DFT results

- GdAlH6 (R-3m, No. 166): TASK (remark: doubtful) mean electron mass 0.30 electron masses
- C34H16 (P21/c, No. 14): r2SCAN+rVV10 mean electron mass 1.26 electron masses